amorphous indium gallium zinc oxide with an atomic ratio of In:Ga:Zn = 1:4:1, O atom (bonded to 2 Ga and 1 Zn; 3.69 Å from the defect) at an O vacancy holding one H (charge -1; as H on metal; the missing O was bonded to 3 Ga; nearest metals Ga at 1.7 Å, Ga at 1.7 Å, Ga at 1.7 Å, Ga at 3.5 Å and Ga at 3.7 Å)
functional: r²SCAN
remark: such values missed their lab check; a learned potential made the glass; metals trap two of the electrons, and in HSE06 such forms are almost never as stable as charge +1
oxygen-17 quadrupolar coupling C_Q: 4.67 MHz
quadrupolar asymmetry parameter ηQ: 0.34

amorphous indium-gallium oxide (2:1 In:Ga), O atom (bonded to 3 In and 1 Ga; 3.35 Å from the defect) at interstitial H (charge -1; as a hydroxyl; nearest metals In at 2.1 Å, In at 2.4 Å, In at 2.4 Å, In at 2.7 Å and In at 2.8 Å)
functional: HSE06 on r²SCAN geometries
remark: such values missed their lab check; a learned potential made the glass; the structure isn't a minimum in HSE06; it may ionize in a larger cell; metals trap two of the electrons, and in HSE06 such forms are almost never as stable as charge +1
oxygen-17 quadrupolar coupling C_Q: -1.91 MHz

amorphous indium gallium zinc oxide with an atomic ratio of In:Ga:Zn = 4:2:3, O atom (bonded to 3 In and 1 Zn; 2.51 Å from the defect) at an O vacancy holding one H (charge -1; as H on metal; the missing O was bonded to 1 In, 1 Ga and 2 Zn; nearest metals Zn at 1.6 Å, Ga at 1.7 Å, Zn at 2.0 Å, In at 2.6 Å and Zn at 3.2 Å)
functional: LAK on r²SCAN geometries
remark: such values missed their lab check; a learned potential made the glass; it may ionize in a larger cell; metals trap two of the electrons, and in HSE06 such forms are almost never as stable as charge +1
oxygen-17 quadrupolar coupling C_Q: 1.82 MHz

amorphous indium-zinc oxide (5:1 In:Zn), O atom (bonded to 3 In and 1 Zn; 3.01 Å from the defect) at an O vacancy (charge 0; the missing O was bonded to 4 In; nearest metals In at 1.9 Å, In at 2.3 Å, In at 2.5 Å, In at 2.7 Å and Zn at 3.1 Å)
functional: HSE06 on r²SCAN geometries
remark: such values missed their lab check; a learned potential made the glass; it may ionize in a larger cell
oxygen-17 quadrupolar coupling C_Q: 4.91 MHz

amorphous Ga2O3, O atom (bonded to 3 Ga at 1.82 to 1.93 Å) (the lower in coupling of 2 such), defect-free, quenched sample 8
functional: HSE06 on r²SCAN geometries
remark: such values missed their lab check; a learned potential made the glass; the sign means little, as η is near 1
oxygen-17 quadrupolar coupling C_Q: 4.24 MHz

amorphous indium-gallium oxide (1:5 In:Ga), O atom (bonded to 3 Ga; 2.78 Å from the defect) at an O vacancy (charge +2; the missing O was bonded to 3 Ga; nearest metals Ga at 1.4 Å, Ga at 2.2 Å, Ga at 2.4 Å, Ga at 3.4 Å and Ga at 3.5 Å)
functional: LAK on r²SCAN geometries
remark: such values missed their lab check; a learned potential made the glass; the structure isn't a minimum in HSE06; includes a lasting rearrangement of the glass
oxygen-17 quadrupolar coupling C_Q: 5.26 MHz

amorphous indium-gallium oxide (3:1 In:Ga), O atom (bonded to 2 In and 2 Ga; 3.50 Å from the defect) at an O vacancy (charge +2; the missing O was bonded to 3 In; nearest metals In at 2.5 Å, In at 2.6 Å, In at 2.9 Å, Ga at 3.1 Å and In at 3.2 Å)
functional: r²SCAN
remark: such values missed their lab check; a learned potential made the glass; includes a lasting rearrangement of the glass
oxygen-17 quadrupolar coupling C_Q: 2.29 MHz
quadrupolar asymmetry parameter ηQ: 0.78

amorphous indium gallium zinc oxide with an atomic ratio of In:Ga:Zn = 2:1:3, O atom (neighbours Ga at 1.81 Å (which has 3 O), Ga at 1.88 Å (5 O), In at 2.12 Å (5 O); 2.1 Å from the defect) at an O vacancy with one H 3.6 Å away (charge -1; as H on metal; the missing O was bonded to 1 In, 2 Ga and 1 Zn; the metals nearest to the vacant site are Ga at 1.3 Å, In at 1.7 Å, Zn at 2.7 Å, Ga at 3.1 Å and Zn at 3.3 Å)
functional: LAK on r²SCAN geometries
remark: such values missed their lab check; a learned potential made the glass; metals trap two of the electrons, and in HSE06 such forms are almost never as stable as charge +1
oxygen-17 quadrupolar coupling C_Q: 4.77 MHz
quadrupolar asymmetry parameter ηQ: 0.26

amorphous indium gallium zinc oxide with an atomic ratio of In:Ga:Zn = 1:1:2, O atom (bonded to 2 In and 2 Zn; 2.84 Å from the defect) at interstitial H (charge -1; as H on metal; nearest metals Ga at 1.7 Å, Zn at 2.2 Å, In at 2.2 Å, Zn at 2.8 Å and In at 3.1 Å)
functional: HSE06 on r²SCAN geometries
remark: such values missed their lab check; a learned potential made the glass; usually not the lowest form at this charge; the sign means little, as η is near 1
oxygen-17 quadrupolar coupling C_Q: 0.95 MHz

amorphous Ga-Zn oxide (Ga:Zn = 5:1), O atom (bonded to 2 Ga and 1 Zn at 1.82 to 2.04 Å), defect-free, quenched sample 7
functional: r²SCAN
remark: such values missed their lab check; a learned potential made the glass
oxygen-17 quadrupolar coupling C_Q: 6.02 MHz
quadrupolar asymmetry parameter ηQ: 0.74

amorphous indium gallium zinc oxide with an atomic ratio of In:Ga:Zn = 2:3:1, O atom (bonded to 1 In and 2 Ga; 2.52 Å from the defect) at interstitial H (charge +1; as a hydroxyl; nearest metals Ga at 2.6 Å, Ga at 2.6 Å, In at 2.7 Å, Zn at 2.8 Å and Ga at 2.8 Å)
functional: LAK on r²SCAN geometries
remark: such values missed their lab check; a learned potential made the glass; includes a lasting rearrangement of the glass
oxygen-17 quadrupolar coupling C_Q: 3.44 MHz

amorphous gallium-zinc oxide (1:5 Ga:Zn), O atom (bonded to 4 Zn at 1.92 to 2.07 Å), pristine, quenched model 3
functional: HSE06 on r²SCAN geometries
remark: such values missed their lab check; a learned potential made the glass
oxygen-17 quadrupolar coupling C_Q: 3.53 MHz